{"formula": "monoclinic ordered Cd0.5Zn0.5S0.5Se0.5", "sg": "Cm", "case": "neutral Cd self-interstitial, 36-atom cell, from the pure elements", "xc": "PET-OMAD-S (machine-learned potential)", "defect formation energy [eV]": 2.2}
{"formula": "orthorhombic ordered GaAs0.25Sb0.75", "sg": "Amm2", "case": "neutral As vacancy, 32-atom cell, from the pure elements", "xc": "PBEsol", "remark": "doubtful: it includes the strain energy of another functional's geometry", "defect formation energy [eV]": 2.8}
{"formula": "monoclinic SnGeSi10", "sg": "Cm", "case": "neutral Ge self-interstitial, 36-atom cell, from the pure elements", "xc": "SCAN", "remark": "doubtful: it includes the strain energy of another functional's geometry", "defect formation energy [eV]": 3.7}
{"formula": "monoclinic ordered Sb2Se1.5Te1.5", "sg": "Pm", "case": "neutral Te-on-Se antisite defect (site 1 of 6), 40-atom cell, from the pure elements", "xc": "r2SCAN+D3(BJ)-ATM", "remark": "doubtful: it includes the strain energy of another functional's geometry", "defect formation energy [eV]": 0.3}
{"formula": "orthorhombic TiVO4", "sg": "Cmmm", "case": "neutral Ti vacancy, 24-atom cell, from the pure elements", "xc": "PBEsol", "defect formation energy [eV]": 7.9}
{"formula": "rhombohedral TlBiS2", "sg": "R-3m", "case": "neutral S self-interstitial, under +1.5% of biaxial strain in the (0001) plane, 28-atom cell, from the pure elements", "xc": "r2SCAN", "remark": "doubtful: it includes the strain energy of another functional's geometry", "defect formation energy [eV]": 0.8}
{"formula": "YSc3AlN5", "sg": "Cm", "case": "neutral N vacancy (next to 4 Sc and 2 Y), 50-atom cell, from the pure elements", "xc": "r2SCAN", "defect formation energy [eV]": 4.1}
{"formula": "tetragonal LaPb3", "sg": "P4/mmm", "case": "neutral H interstitial defect, under +1% of biaxial strain in the (001) plane, 32-atom cell, La-rich", "xc": "LDA", "remark": "doubtful: it includes the strain energy of another functional's geometry", "defect formation energy [eV]": 0.4}
{"formula": "cubic NaPd3O4", "sg": "Pm-3n", "case": "neutral Pd-on-Na antisite defect, 32-atom cell, from the pure elements", "xc": "PET-MAD-S 1.6 (machine-learned potential)", "defect formation energy [eV]": 4.4}
{"formula": "rhombohedral GeSi2N4", "sg": "R3m", "case": "neutral Ge vacancy (4-fold site), 28-atom cell, from the pure elements", "xc": "LDA", "defect formation energy [eV]": 8.8}
{"formula": "cubic ordered Al0.25In0.75P", "sg": "P-43m", "case": "neutral Li interstitial defect, 32-atom cell, from the pure elements", "xc": "PBEsol+D3", "remark": "doubtful: it includes the strain energy of another functional's geometry", "defect formation energy [eV]": 0.3}
{"formula": "rhombohedral ordered Ga0.5Al0.5As0.5Sb0.5", "sg": "R3m", "case": "neutral Al-on-Ga antisite defect, 28-atom cell, from the pure elements", "xc": "PBE+D3(BJ)", "defect formation energy [eV]": -0.1}
{"formula": "trigonal TiSnTaS6", "sg": "P3m1", "case": "neutral S vacancy (site 3 of 6), 36-atom cell, from the pure elements", "xc": "PBE+D3(BJ)", "defect formation energy [eV]": 3.3}
{"formula": "trigonal GeSi2", "sg": "P-3m1", "case": "neutral Si-on-Ge antisite defect, under +1% of biaxial strain in the (0001) plane ({111} on the underlying cubic axes), 24-atom cell, Si-rich", "xc": "PBE", "remark": "doubtful: it includes the strain energy of another functional's geometry", "defect formation energy [eV]": 0.0}
{"formula": "HfZrSi2O8", "sg": "I-4m2", "case": "neutral Si vacancy (site 2 of 2), 36-atom cell, from the pure elements", "xc": "PBE", "defect formation energy [eV]": 14.8}
{"formula": "tetragonal BeZnO2", "sg": "I-42d", "case": "neutral O vacancy, 32-atom cell, from the pure elements", "xc": "LDA", "remark": "doubtful: it includes the strain energy of another functional's geometry", "defect formation energy [eV]": 5.5}
{"formula": "orthorhombic ordered MoSe1.5Te0.5", "sg": "Pmn21", "case": "neutral Se self-interstitial, 24-atom cell, from the pure elements", "xc": "MACE-MPA-0+D3(BJ) (machine-learned potential)", "remark": "doubtful: the cells may differ in a second way, such as a distortion that only some of them made, so their differences needn't come from the stated change", "defect formation energy [eV]": 1.8}
{"formula": "orthorhombic ordered KTa0.5Nb0.5O3", "sg": "Amm2", "case": "neutral O vacancy (site 4 of 5), 30-atom cell, from the pure elements", "xc": "PBEsol", "defect formation energy [eV]": 5.4}
{"formula": "tetragonal PtCuAl4", "sg": "P4/mmm", "case": "neutral Pt self-interstitial, 24-atom cell, from the pure elements", "xc": "PBE", "remark": "doubtful: it includes the strain energy of another functional's geometry", "defect formation energy [eV]": -2.0}
{"formula": "monoclinic TiPtSe2Te2", "sg": "Pm", "case": "neutral Se vacancy (next to 1 Pt and 2 Ti), 24-atom cell, from the pure elements", "xc": "MACE-MPA-0 (machine-learned potential)", "remark": "doubtful: it includes the strain energy of another functional's geometry", "defect formation energy [eV]": 1.7}
{"formula": "hieratite (K2SiF6)", "case": "neutral K vacancy, 36-atom cell, from the pure elements", "xc": "PBE", "defect formation energy [eV]": 6.9}
{"formula": "tetragonal PdAuAg6", "sg": "P4/mmm", "case": "neutral Ag-on-Au antisite defect, 32-atom cell, from the pure elements", "xc": "PBEsol", "defect formation energy [eV]": 0.2}
{"formula": "trigonal ordered GaTe0.25Se0.5S0.25", "sg": "P3m1", "case": "neutral Ga-on-Se antisite defect (site 1 of 2), 32-atom cell, from the pure elements", "xc": "PET-OMat-S (machine-learned potential)", "remark": "doubtful: it includes the strain energy of another functional's geometry", "defect formation energy [eV]": 2.8}
{"formula": "tetragonal NaH", "sg": "I4/mmm", "case": "neutral O interstitial defect, under +1% of biaxial strain in the (001) plane, 32-atom cell, H-rich", "xc": "SevenNet-l3i5+D3(BJ) (machine-learned potential)", "defect formation energy [eV]": -3.3}
{"formula": "triclinic ordered LiSbSe1.5S0.5", "sg": "P1", "case": "neutral N interstitial defect, 32-atom cell, from the pure elements", "xc": "MACE-MPA-0+D3(BJ) (machine-learned potential)", "defect formation energy [eV]": 1.7}
{"formula": "Si4Ge3C", "sg": "P-43m", "case": "neutral C-on-Si antisite, 32-atom cell, from the pure elements", "xc": "PBE", "defect formation energy [eV]": 2.4}
{"formula": "ScAl3O6", "sg": "P-3m1", "case": "neutral Al-on-Sc antisite, 40-atom cell, from the pure elements", "xc": "PBEsol", "defect formation energy [eV]": 1.4}
{"formula": "2H-SiC", "case": "neutral C-on-Si antisite defect, under -0.75% of biaxial strain in the (0001) plane, 36-atom cell, C-rich", "xc": "PBE", "remark": "doubtful: it includes the strain energy of another functional's geometry", "defect formation energy [eV]": 2.7}
{"formula": "Hf2ZrSnO8", "sg": "Fmm2", "case": "neutral Sn interstitial, 24-atom cell, from the pure elements", "xc": "MACE-MPA-0 (machine-learned potential)", "defect formation energy [eV]": 8.2}
{"formula": "rhombohedral ordered Ga0.375Al0.625P0.5Sb0.5", "sg": "R3m", "case": "neutral Ga vacancy (site 2 of 3), 48-atom cell, from the pure elements", "xc": "PBE+D3(BJ)", "remark": "doubtful: it includes the strain energy of another functional's geometry", "defect formation energy [eV]": 1.9}
{"formula": "trigonal YScInN3", "sg": "P3m1", "case": "neutral Y vacancy, 24-atom cell, from the pure elements", "xc": "SevenNet-l3i5 (machine-learned potential)", "defect formation energy [eV]": 6.9}
{"formula": "trigonal ordered ZrS1.5Te0.5", "sg": "P3m1", "case": "neutral Zr vacancy (3-fold site), 24-atom cell, from the pure elements", "xc": "PET-OMAD-S (machine-learned potential)", "remark": "doubtful: it includes the strain energy of another functional's geometry", "defect formation energy [eV]": 4.7}